* H2O + Si(OH)3(PH2) → Si(OH)4 + PH3 (in water), 1 M undissociated species in pure water, implicit solvent only: r2SCAN-D4/SMD//B3LYP-D4 (remark: checked against only a few measurements) Gibbs free energy change for the reaction at 25 °C -94.1 kJ mol⁻¹
* aqueous reaction H3PO4 + Sc(OH)2(OScF2(H2O))(H2O) → ScF2(OP(O)(OH)2)(H2O) + Sc(OH)3(H2O), 1 M undissociated species in pure water, implicit solvent only: PBE0-D3(BJ)/SMD//B3LYP-D4 (remark: checked against only a few measurements) Gibbs free energy change for the reaction at 25 °C -7.7 kJ mol⁻¹
* forward reaction of the aqueous equilibrium S(O)2(OH)(OOH) + [SiH2(OH)(BH3)]⁻ ⇌ H2SO4 + [SiH2(OH)(OBH3)]⁻, 1 M undissociated species in pure water, implicit solvent only: r2SCAN-D4/SMD//B3LYP-D4 (remark: checked against only a few measurements) Gibbs free energy change for the reaction at 25 °C -483.1 kJ mol⁻¹
* the aqueous reaction Si(OH)(NH2)2(N(SiH3)2) + H2O2 → Si(OH)(NH2)2(OOH) + SiH3(NHSiH3), undissociated molecules at 1 mol/L in pure water, no explicit solvent: ωB97M-V/SMD//B3LYP-D4 (remark: checked against only a few measurements) Gibbs free energy change for the reaction at 25 °C -21.4 kJ mol⁻¹, ΔE_rxn (electronic) -10.5 kJ mol⁻¹
* the aqueous reaction H3PO4 + Al(NH2)2(NH3)(NHAl(NH2)2(NH3)) → P(O)(OH)2(OAl(NH2)2(NH3)) + Al(NH2)3(NH3), undissociated molecules at 1 mol/L in pure water, no explicit solvent: DLPNO-CCSD(T)/CBS//B3LYP-D4 plus ωB97M-V/SMD solvation (remark: checked against only a few measurements) Gibbs free energy change for the reaction at 25 °C -160.7 kJ mol⁻¹
* aqueous reaction CH3C(O)OOH + H16GeOSi9 (SMILES O[Si]12[SiH2][SiH]3[SiH2][SiH]([SiH2][SiH]([SiH2]3)[GeH2]1)[SiH2]2) → CH3COOH + H16GeO2Si9 (SMILES O[Si]12[O][GeH2][SiH]3[SiH2][SiH]([SiH2][SiH]([SiH2]3)[SiH2]1)[SiH2]2), 1 M undissociated species in pure water, implicit solvent only: LC-ωPBE-D3(BJ)/SMD//B3LYP-D4 (remark: checked against only a few measurements) Gibbs free energy change for the reaction at 25 °C -422.8 kJ mol⁻¹
* the aqueous reaction H2O2 + Ga(OH)2(NHGaCl2(H2O))(H2O) → GaCl2(OOH)(H2O) + Ga(OH)2(NH2)(H2O), undissociated molecules at 1 mol/L in pure water, no explicit solvent: ωB97M-V/C-PCM//B3LYP-D4 (remark: checked against only a few measurements) Gibbs free energy change for the reaction at 25 °C 17.4 kJ mol⁻¹
* the aqueous reaction H2O + GeF(OH)(SiH3)2 → GeF(OH)2(SiH3) + SiH4, undissociated molecules at 1 mol/L in pure water, no explicit solvent: PBE0-D3(BJ)/SMD//B3LYP-D4 (remark: checked against only a few measurements) Gibbs free energy change for the reaction at 25 °C -27.5 kJ mol⁻¹
* the aqueous reaction H2O + Mo(O)2(OH)(NHMo(O)2(OH)) → Mo(O)2(OH)(NH2) + Mo(O)2(OH)2, undissociated molecules at 1 mol/L in pure water, no explicit solvent: PBE0-D3(BJ)/SMD//B3LYP-D4 (remark: checked against only a few measurements) Gibbs free energy change for the reaction at 25 °C -60.1 kJ mol⁻¹
* the aqueous reaction HBr + AlCl2(PH2)(H2O) → PH3 + AlBrCl2(H2O), undissociated molecules at 1 mol/L in pure water, no explicit solvent: r2SCAN-D4/SMD//B3LYP-D4 (remark: checked against only a few measurements) Gibbs free energy change for the reaction at 25 °C -112.8 kJ mol⁻¹
* the aqueous reaction Br2 + AlCl2(NH2)(H2O) → NH2Br + AlBrCl2(H2O), undissociated molecules at 1 mol/L in pure water, no explicit solvent: DLPNO-CCSD(T)/CBS//B3LYP-D4 plus ωB97M-V/SMD solvation (remark: checked against only a few measurements) Gibbs free energy change for the reaction at 25 °C 56.1 kJ mol⁻¹
* the aqueous reaction H2O2 + SiF(OH)2(GeH3) → H2O + SiF(OH)2(OGeH3), undissociated molecules at 1 mol/L in pure water, no explicit solvent: DLPNO-CCSD(T)/CBS//B3LYP-D4 plus ωB97M-V/SMD solvation (remark: checked against only a few measurements) Gibbs free energy change for the reaction at 25 °C -480.0 kJ mol⁻¹
* SiF3(NHBH2) + H2O → BH2(NH2) + SiF3(OH) (in water), 1 M undissociated species in pure water, implicit solvent only: PBE0-D3(BJ)/SMD//B3LYP-D4 (remark: checked against only a few measurements) Gibbs free energy change for the reaction at 25 °C -54.1 kJ mol⁻¹
* Br2 + GeH2(SiH3)2 → SiH3Br + GeH2Br(SiH3) (in water), 1 M undissociated species in pure water, implicit solvent only: DLPNO-CCSD(T)/CBS//B3LYP-D4 plus ωB97M-V/SMD solvation (remark: checked against only a few measurements) Gibbs free energy change for the reaction at 25 °C -250.1 kJ mol⁻¹
* HF + GeH(GeH3)(SiH3)2 → GeF(GeH3)(SiH3)2 + H2 (in water), 1 M undissociated species in pure water, implicit solvent only: ωB97M-V/SMD//B3LYP-D4 (remark: checked against only a few measurements; the continuum hydrates HF too weakly) Gibbs free energy change for the reaction at 25 °C -18.3 kJ mol⁻¹, ΔE_rxn (electronic) -12.4 kJ mol⁻¹
* the aqueous reaction H2O + Sn(OH)(CH3)2(OSn(OH)2(CH3)) → Sn(OH)2(CH3)2 + Sn(OH)3(CH3), undissociated molecules at 1 mol/L in pure water, no explicit solvent: r2SCAN-D4/SMD//B3LYP-D4 (remark: checked against only a few measurements) Gibbs free energy change for the reaction at 25 °C -4.5 kJ mol⁻¹
* Si(OH)2(CH3)2 + H2O → CH4 + Si(OH)3(CH3) (in water), 1 M undissociated species in pure water, implicit solvent only: ωB97M-V/SMD//B3LYP-D4 (remark: checked against only a few measurements) Gibbs free energy change for the reaction at 25 °C -105.1 kJ mol⁻¹, ΔE_rxn (electronic) -95.3 kJ mol⁻¹
* aqueous reaction CH3C(O)OOH + Si(OH)3(Si(GeH3)2(SiH3)) → CH3COOH + Si(OH)3(OSi(GeH3)2(SiH3)), 1 M undissociated species in pure water, implicit solvent only: ωB97M-V/C-PCM//B3LYP-D4 (remark: checked against only a few measurements) Gibbs free energy change for the reaction at 25 °C -512.1 kJ mol⁻¹
* the aqueous reaction CH3C(O)OOH + Si(OH)3(SiF3) → CH3COOH + Si(OH)3(OSiF3), undissociated molecules at 1 mol/L in pure water, no explicit solvent: ωB97M-V/SMD//B3LYP-D4 (remark: checked against only a few measurements) Gibbs free energy change for the reaction at 25 °C -583.7 kJ mol⁻¹, ΔE_rxn (electronic) -592.0 kJ mol⁻¹
* the aqueous reaction H3PO4 + Si(OH)(GeH3)3 → H2O + Si(GeH3)3(OP(O)(OH)2), undissociated molecules at 1 mol/L in pure water, no explicit solvent: r2SCAN-D4/SMD//B3LYP-D4 (remark: checked against only a few measurements) Gibbs free energy change for the reaction at 25 °C 6.3 kJ mol⁻¹
* aqueous-phase reaction of H3PO4 with Ti(OH)3(NHTiF3) to form TiF3(OP(O)(OH)2) and Ti(OH)3(NH2), 1 M undissociated species in pure water, implicit solvent only: PBE0-D3(BJ)/SMD//B3LYP-D4 (remark: checked against only a few measurements) Gibbs free energy change for the reaction at 25 °C -71.9 kJ mol⁻¹
* H2O2 + In(OH)2(OInF2(H2O))(H2O) = InF2(OOH)(H2O) + In(OH)3(H2O) (aqueous, left to right), 1 M undissociated species in pure water, implicit solvent only: LC-ωPBE-D3(BJ)/SMD//B3LYP-D4 (remark: checked against only a few measurements) Gibbs free energy change for the reaction at 25 °C 58.6 kJ mol⁻¹
* the aqueous reaction S(O)2(OH)(OOH) + SiH2(OH)(SbH2) → H2SO4 + SiH2(OH)(OSbH2), undissociated molecules at 1 mol/L in pure water, no explicit solvent: ωB97M-V/SMD//B3LYP-D4 (remark: checked against only a few measurements) Gibbs free energy change for the reaction at 25 °C -446.5 kJ mol⁻¹, ΔE_rxn (electronic) -450.8 kJ mol⁻¹
* the aqueous reaction HF + Ge(OH)(SiH3)3 → H2O + GeF(SiH3)3, undissociated molecules at 1 mol/L in pure water, no explicit solvent: LC-ωPBE-D3(BJ)/SMD//B3LYP-D4 (remark: checked against only a few measurements; the continuum hydrates HF too weakly) Gibbs free energy change for the reaction at 25 °C -30.7 kJ mol⁻¹